Task: estimate the a collision-limit estimate on ωB97M(2)//PBE0-D3(BJ) with Lindemann falloff result for the gas-phase reaction ZnCl2 → ZnCl + Cl (remark: not checked against measurements).
Answer: common logarithm of an upper bound to k in s⁻¹ at 300 °C, N2 bath gas at 100 Pa -27.4